With HSE06 ΔSCF on r2SCAN+rVV10 geometries, we obtain for a surface Al atom (bonded to 3 N; 2.0 Å below the adsorbate-free surface's top heavy atom) beside intact adsorbed SiH2Cl2 on AlN(0001), with three F for every four top Al atoms (coverage 1.00 per nm²) (remark: its lab check passed, but had no case like this; the slab has an unscreened polarization field; the slab's own field lowers the top's lines by roughly 0.55 eV against the substrate's; at best metastable, as a reacted form is lower; a bond of the surface opens) an Al 2p3/2 chemical shift referenced to the substrate's own Al 2p3/2 line of 0.75 eV.